intermetallic TiMnPdAl [No. 216]
functional: r2SCAN meta-GGA
formation enthalpy: -0.5 eV atom⁻¹

Y3Co2 [Pnnm]
functional: DFT (PBE)
formation enthalpy: -0.2 eV atom⁻¹

gadolinium chloride GdCl2 [No. 194]
functional: r²SCAN+rVV10
formation enthalpy: -2.4 eV atom⁻¹

gadolinium platinum boride GdPt5B2 [No. 36]
functional: r2SCAN meta-GGA
formation enthalpy: -0.7 eV atom⁻¹

CeScSbH [No. 139]
functional: DFT (PBE)
formation enthalpy: -0.8 eV atom⁻¹

cesium antimonide Cs3Sb7 [No. 186]
functional: r2SCAN meta-GGA
formation enthalpy: -0.4 eV atom⁻¹

yttrium thorium iron antimonide YTh2FeSb6 [No. 5]
functional: r2SCAN meta-GGA
formation enthalpy: -0.8 eV atom⁻¹

potassium cadmium gallium telluride KCd2GaTe4 [No. 82]
functional: r2SCAN meta-GGA
formation enthalpy: -0.6 eV atom⁻¹

Ba9Pd [Immm]
functional: r2SCAN meta-GGA
formation enthalpy: -0.1 eV atom⁻¹

cesium gold chloride Cs3AuCl2 [No. 123]
functional: r2SCAN meta-GGA
formation enthalpy: -1.6 eV atom⁻¹

U3P2Te2 [No. 199]
functional: DFT (PBE)
formation enthalpy: -0.7 eV atom⁻¹

lanthanum rhodium antimonide LaRhSb [No. 62]
functional: DFT (PBE)
formation enthalpy: -1.0 eV atom⁻¹

Sr(OH)2·H2O [No. 44]
functional: r²SCAN+rVV10
formation enthalpy: -1.6 eV atom⁻¹
experimental value: Sr(OH)2(H2O) (Pmc21): formation enthalpy -302.3 kcal/mol (298 K)

lead mercury sulfide Pb4HgS5 [No. 38]
functional: r²SCAN+rVV10
formation enthalpy: -0.6 eV atom⁻¹

magnesium ruthenium selenide MgRuSe2 [No. 164]
functional: r²SCAN+rVV10
formation enthalpy: -0.7 eV atom⁻¹

iron nickel phosphide Fe3NiP2 [No. 31]
functional: DFT (PBE)
formation enthalpy: -0.5 eV atom⁻¹

magnesium zinc sulfide MgZnS2 [No. 33]
functional: r²SCAN+rVV10
formation enthalpy: -1.3 eV atom⁻¹

LaFeTeO6 [No. 163]
functional: r²SCAN+U
formation enthalpy: -2.2 eV atom⁻¹

Pd2InAs [P4/mmm]
functional: r2SCAN meta-GGA
formation enthalpy: -0.2 eV atom⁻¹

sodium lithium molybdenum fluoride Na2LiMoF6 [No. 14]
functional: r²SCAN+U
formation enthalpy: -3.0 eV atom⁻¹

EuAlSiN3 [No. 4]
functional: r2SCAN meta-GGA
formation enthalpy: -1.5 eV atom⁻¹

Ca2CoO2Br2 [No. 64]
functional: r²SCAN+U+rVV10
formation enthalpy: -2.3 eV atom⁻¹

Hg2MnPt3Se6 [P-3m1]
functional: r2SCAN meta-GGA
formation enthalpy: -0.5 eV atom⁻¹

Ga2(NH2)F5 [No. 5]
functional: r²SCAN+rVV10
formation enthalpy: -2.1 eV atom⁻¹